{"formula": "Al₂TaNbO₈", "sg": "C2, #5", "case": "neutral missing O atom (v(O)) (site 2 of 4), 24 atoms per supercell, pure elements as reference", "xc": "LDA", "remark": "doubtful: it includes the strain energy of another functional's geometry", "defect formation energy [eV]": 6.1}
{"formula": "sillimanite (Al₂SiO₅)", "case": "Bi incorporated on the Si sublattice (Bi(Si)), on 1 of 4 sublattice sites", "xc": "LDA", "net spin moment of the cell [μB]": 0.970, "largest spin moment on one atom [μB]": 0.294}
{"formula": "Ga5N2PAs2", "sg": "R3m", "case": "Te substituting for As (site 2 of 2), 1 in 8", "xc": "mBEEF", "theoretical gap between filled and empty levels [eV]": 0.000}
{"formula": "RhAl₃S₆", "sg": "R3̄, #148", "case": "(112̄0)-oriented surface, d_slab = 12.0 Å", "xc": "rev-vdW-DF2", "electron affinity [eV]": 5.6}
{"formula": "Cu6BiSbSe8", "sg": "Amm2", "xc": "optB88-vdW", "density of states within about 0.4 eV of the Fermi level [states/eV per atom]": 0.568}
{"formula": "Sr₂AgCuAs₂", "sg": "P6̄m2, #187", "xc": "HSE06", "theoretical widest gap near the Fermi level [eV]": 0.602, "theoretical gap between filled and empty levels [eV]": 0.602}
{"formula": "ordered ScP₀.₅As₀.₅", "sg": "P6₃/mmc, #194", "case": "neutral missing Sc atom (v(Sc)), 32 atoms per supercell, pure elements as reference", "xc": "PBEsol", "defect formation energy [eV]": 5.8}
{"formula": "SrMgTiPt₂", "sg": "I4̄m2, #119", "xc": "SevenNet-l3i5 (machine-learned potential)", "elastic constant C44 [GPa]": 18.01, "Poisson's ratio (Hill average)": 0.387, "longitudinal speed of sound in a polycrystal [km/s]": 3.507, "transverse speed of sound in a polycrystal [km/s]": 1.509, "elastic Debye temperature [K]": 182.6}
{"formula": "Ni5Sb2", "sg": "P-1", "case": "Sn substituting for Sb (10-fold site), 1 in 8", "xc": "OFR2", "remark": "doubtful: it includes the strain energy of another functional's geometry", "substitution energy [eV]": -0.1}
{"formula": "Ru₂O₅", "sg": "C2/m, #12", "case": "(100)-oriented surface, d_slab = 7.7 Å", "xc": "WC", "work function [eV]": 5.4}
{"formula": "Pb₃SnS₄", "sg": "Pm, #6", "case": "neutral missing S atom (v(S)) (site 3 of 4), 32 atoms/cell", "xc": "HSE06", "theoretical gap between filled and empty levels [eV]": 0.153}
{"formula": "Hf₂Mn₃Fe", "sg": "P6₃/mmc, #194", "case": "(101̄0)-oriented surface, d_slab = 12.5 Å", "xc": "r²SCAN+rVV10", "surface energy [J/m²]": 2.2}
{"formula": "CeCoGeH", "case": "(100) slab, with a thickness of about 10 Å", "xc": "r²SCAN", "density of states within about 0.2 eV of the Fermi level [states/eV per atom]": 1.551}
{"formula": "Hf4VC5", "sg": "R-3m", "case": "neutral V-on-Hf antisite (site 2 of 2), 30-atom cell, from the pure elements", "xc": "MS-PBEl", "remark": "doubtful: it includes the strain energy of another functional's geometry", "defect formation energy [eV]": 1.7}
{"formula": "Cr₄Fe", "sg": "C2/m, #12", "case": "(001)-oriented surface, d_slab = 9.5 Å", "xc": "PBEsol", "theoretical band gap [eV]": 0.0}
{"formula": "V₄C₃", "sg": "Cmmm, #65", "case": "neutral missing vanadium atom (Va(V)) (4-fold site), 28 atoms/cell", "xc": "HSE06", "density of states within about 0.4 eV of the Fermi level [states/eV per atom]": 0.420}
{"formula": "Al₂SiTe", "sg": "I4̄2d, #122", "case": "(110)-oriented surface, d_slab = 14.7 Å", "xc": "mBEEF", "remark": "doubtful: it includes the strain energy of another functional's geometry", "surface energy [J/m²]": 0.7}
{"formula": "Ba₃Sc₂TaO₉", "sg": "P3̄m1, #164", "case": "neutral antisite Sc on the Ba sublattice (Sc(Ba)) (site 1 of 2), 30 atoms per supercell, pure elements as reference", "xc": "r²SCAN+SOC", "remark": "doubtful: it includes the strain energy of another functional's geometry", "defect formation energy [eV]": -1.9}
{"formula": "MgMnGe", "case": "(100) film, about 8 Å thick, with Zn for the outermost Mg", "xc": "PBEsol", "mean distance to the nearest neighbour [Å]": 2.515, "height between the outermost atoms [Å]": 5.973, "distance from a replaced site to the nearest atom of the rest of the film [Å]": 2.579}
{"formula": "Fe3Al2Si", "sg": "P-3m1", "xc": "AM05", "density of states within about 0.4 eV of the Fermi level [states/eV per atom]": 0.926, "spin polarisation near the Fermi level [%]": -28.22, "largest spin moment on one atom [μB]": 0.357}
{"formula": "RhCoZnAl", "sg": "F4̄3m, #216", "case": "(110)-oriented surface, d_slab = 6.2 Å", "xc": "HSE12s", "remark": "doubtful: it includes the strain energy of another functional's geometry", "surface energy [J/m²]": 0.3}
{"formula": "Y₂NiGa", "sg": "P4/mmm, #123", "xc": "r²SCAN", "density of states within about 0.4 eV of the Fermi level [states/eV per atom]": 0.585}
{"formula": "Y₅GeTe₄", "sg": "I4/m, #87", "xc": "r²SCAN", "volume [Å³ per atom]": 29}
{"formula": "Rh₂NiSn", "sg": "Fm3̄m, #225", "case": "(110)-oriented surface, d_slab = 8.6 Å", "xc": "LDA", "density of states within about 0.2 eV of the Fermi level [states/eV per atom]": 1.420, "spin polarisation near the Fermi level [%]": -41.39, "largest spin moment on one atom [μB]": 0.585}
{"formula": "Hf₂ZrS₃Se₃", "sg": "R3, #146", "xc": "LDA (VWN)", "theoretical band gap [eV]": 0.5}
{"formula": "BaPt3", "sg": "C2/m", "case": "Hf substituting for Ba (20-fold site), 1 in 9", "xc": "BEEF-vdW", "density of states within about 0.4 eV of the Fermi level [states/eV per atom]": 0.603}
{"formula": "PtNb₂Se₆", "sg": "C2/m, #12", "case": "two-dimensional crystal, 1-layer-thick film", "xc": "r²SCAN+rVV10+SOC", "work function [eV]": 5.3}
{"formula": "V₅Se₂S₂", "sg": "C2/m, #12", "case": "(001)-oriented surface, d_slab = 12.9 Å", "xc": "LDA", "density of states within about 0.2 eV of the Fermi level [states/eV per atom]": 0.905}
{"formula": "Y2Ge3N4O3", "sg": "P-421m", "case": "(100) surface, 11.7 Å film", "xc": "PBEsol", "ionization potential [eV]": 5.4}
{"formula": "InGa₂BAs₄", "sg": "R3m, #160", "xc": "PBEsol", "density of states within about 0.2 eV of the Fermi level [states/eV per atom]": 0.038, "shear modulus (Hill average) [GPa]": 39.12, "Young's modulus (Hill average) [GPa]": 99.37, "elastic constant C11 [GPa]": 119.1, "elastic constant C12 [GPa]": 46.87, "elastic constant C13 [GPa]": 38.86}
{"formula": "MnVP₂O₈F₂", "sg": "P1̄, #2", "case": "neutral missing F atom (Va(F)), 28 atoms/cell", "xc": "r²SCAN", "mean outward shift of the defect site's first shell of neighbours [Å]": 0.300, "largest shift of a host atom [Å]": 0.397}
{"formula": "Ag₂PdSnF₈", "sg": "P1̄, #2", "case": "(110)-oriented surface, d_slab = 3.7 Å", "xc": "vdW-DF-cx", "theoretical band gap [eV]": 1.0}